Calculated properties

At the HSE06 hybrid DFT level, AlCuCr [P4/nmm] (remark: doubtful: it includes the strain energy of another functional's geometry) shows an E_form of 0.1 eV/atom. At the DFT (PBEsol) level, Zn₂CdS₃(101̄0) [P31m] (17.5 Å thick film) shows a VBM depth below vacuum of 5.9 eV. At the DFT (PBEsol) level, the (110) surface of Ca3Ga4Si2 [C2/m] (7.8 Å film) shows a surface energy γ of 1.1 J/m². At the optB88-vdW level, a neutral vacancy on the tellurium sublattice (site 4 of 5) in Ge₂BiInTe₅ [P3m1] (36-atom supercell) shows a mean density of states in a window of roughly ±0.4 eV centred on E_F of 0.314 states/eV per atom. According to r²SCAN+SOC, Sn₂Cu₉Sb [C2/m] has a mean density of states in a window of roughly ±0.4 eV centred on E_F of 0.271 states/eV per atom. According to HSE06 hybrid DFT, carbon on the nitrogen site in CdCo₃N [Pm3̄m] (1 in every 7 substituted) (remark: doubtful: the cells may be in different spin or electronic states, so their differences needn't come from the stated change) has a total spin magnetic moment of the cell of 32.19 μB and a maximum atom-resolved spin moment of 1.861 μB. According to HSE06 hybrid DFT, Sn₃Mg₆Sr₂(101̄0) [P6̄2m] (14.9 Å thick film) has a calculated energy gap of 0.0 eV. At the DFT-LDA level, In₅NP₄(112̄0) [R3m] (8.1 Å thick film) (remark: doubtful: it includes the strain energy of another functional's geometry) shows a surface energy γ of 0.7 J/m².